DFT results

B2GP-PLYP-D3(BJ)//ωB97X-D3(BJ) gives gaseous WI3 (name: tungsten triiodide) (remark: not checked against measurements; probably a little low, as the bonds to iodine come out too short) a vertical electron affinity of 1.81 eV and an anion vertical detachment energy of 2.52 eV.

LDA gives Ga- and Nb-codoped o-Hf0.5Zr0.5O2 (Pca2₁), Ga at 12.5% and Nb at 12.5% of the cation sublattice (stress-free, one SQS (Hf12Zr12Ga4Nb4O64), homogeneous switching, polar layers become spacers and spacers become polar) (remark: not checked against measurements) an energy of the reversed state relative to the start, with the dopants left in place of 12.4 meV per formula unit and a spontaneous polarization (half the charge switched along c) of 48.3 μC/cm².

DD-r2SCAN predicts that a Cr-on-Al substitution in sapphire (Al2O3) (total magnetization (μB): 3 for q = 0, 4 for q = -1) (remark: such values missed their lab check) has an emission width at 0 K (electron capture at charge 0) of 0.85 eV and an emission width at 0 K (hole capture at charge -1) of 0.81 eV.

PBEsol on HSE06 geometries predicts that a complex of a vacancy on the O sublattice and a vacancy on the O sublattice in zircon-type HfSiO4 (charge -3, spin 1/2, about C1 symmetry, nucleus: O with 1 Si at 1.62 Å and 2 Hf at 2.17 to 2.36 Å, 3.7 Å from the atom with the most spin) (remark: the sign means little, as η is near 1) has a quadrupole coupling eQVzz/h of ¹⁷O of 2.53 MHz.

PW6B95-D3(BJ)//ωB97X-D3(BJ) predicts that the product complex (PC) for the silylation CuCl(g) + Si2Cl6(g) → Cu(SiCl3)(g) + SiCl4(g) (spin-zero state) (remark: not checked against measurements) has an enthalpy at 298 K relative to the separated reactants of -94.6 kJ/mol.

CCSD(T)//ωB97X-D3(BJ) gives the gas-phase dissociative electron attachment e⁻ + ZnCl(NEtMe) → Zn(NEtMe) + Cl⁻ (remark: not checked against measurements) a thermochemical threshold energy at 0 K of 1.17 eV.

ωB97M-V//ωB97X-D3(BJ) gives gaseous Mo(vinyl)F4 (name: tetrafluoro(vinyl)molybdenum) (remark: not checked against measurements) an adiabatic electron affinity of 2.89 eV.

harmonic transition-state theory on r2SCAN+rVV10//rev-vdW-DF2 gives the surface step CH3C(C)C(CH)(CH3)O* + O* → CH3C(C)C(C)(CH3)O* + OH* on the (0001) face of ruthenium (remark: the same calculation in rev-vdW-DF2 missed its lab check on barriers) a log10 of the forward rate constant in s⁻¹ (200 °C, per site at unit coverages) of -2.1, a log10 of the forward rate constant in s⁻¹ (300 °C, per site at unit coverages) of 0.7, a log10 of the forward rate constant in s⁻¹ (400 °C, per site at unit coverages) of 2.6 and a log10 of the backward rate constant in s⁻¹ (300 °C, per site at unit coverages) of 3.2.

scalar-relativistic r2SCAN gives an isolated neutral In–Os atom pair (lowest-lying state found, taken as positive with the positive pole at Os) a dipole moment (1.5 Å apart) of 0.65 D, a dipole moment (1.6 Å apart) of -0.25 D, a dipole moment (1.8 Å apart) of -0.09 D, a dipole moment (2 Å apart) of -0.25 D, a dipole moment (2.2 Å apart) of 0.19 D and a dipole moment (2.4 Å apart) of 0.08 D.

r2SCAN-D4//PBE0-D3(BJ) gives the gas-phase reaction Si3H8 → SiH2(SiH3) + SiH3 a bond dissociation enthalpy at 298 K of 290.9 kJ/mol.

rev-vdW-DF2 gives an ordered monolayer of the thiol C8H18S (R-SH → RS* + ½ H2, R = octyl) on pristine Mo(110) (3.58 molecules/nm², 1 per cell) (remark: this kind of calculation missed its lab check) a monolayer thickness (from the uncoated surface's top atom to the molecules', not counting H) of 8.8 Å.

scalar-relativistic r2SCAN predicts that an isolated neutral Rh–W atom pair (lowest-lying state found, central collision (b = 0), energy in the centre-of-mass frame) (remark: not checked against measurements; lacks spin-orbit coupling, which matters here) has a distance of closest approach (at 1 eV) of 1.704 Å, a distance of closest approach (at 3 eV) of 1.654 Å, a distance of closest approach (at 10 eV) of 1.538 Å, a distance of closest approach (at 30 eV) of 1.378 Å and a distance of closest approach (at 100 eV) of 1.159 Å.

transition-state theory on PBE0-D3(BJ) predicts that the gas-phase reaction W(NMe2)6 + NH3 → W(NH2)(NMe2)5 + HNMe2 (remark: not checked against measurements; the barrier from the reactants' complex may be much higher) has a log10 of the rate per molecule in s⁻¹ under 100 Pa of the co-reactant (200 °C) of -26.1, a log10 of the rate per molecule in s⁻¹ under 100 Pa of the co-reactant (300 °C) of -21.3 and a log10 of the rate per molecule in s⁻¹ under 100 Pa of the co-reactant (400 °C) of -17.8.

HSE06 predicts that oxygen vacancy with incorporated nitrogen near the interface of amorphous SiO2 on amorphous InGaZnO4, model 2 (1.3 Å into the a-InGaZnO4 from interface 2) (remark: one site in one model; this method missed its lab check) has an isotropic N-14 hyperfine coupling of the atom with the most spin (charge state 0) of 29.1 MHz.

HISS predicts that an O vacancy near the interface of orthorhombic Hf0.5Zr0.5O2(100) on amorphous SiO2 (4.5 Å into the orthorhombic Hf0.5Zr0.5O2 from interface 1, at a site bonded to 2 Hf + 1 Zr) (remark: one site in one model; the same calculation in HSE06 missed its lab check) has a transition level above valence band of orthorhombic Hf0.5Zr0.5O2 (+2/+1) of 4.67 eV and a transition level above valence band of orthorhombic Hf0.5Zr0.5O2 (+1/0) of 4.87 eV.

r2SCAN+rVV10 gives Ca (single atom) / free-standing pristine 1L 1T-TiS2 (at the energy maximum along the penetration reaction coordinate) a deformation energy of the sheet of 4.84 eV.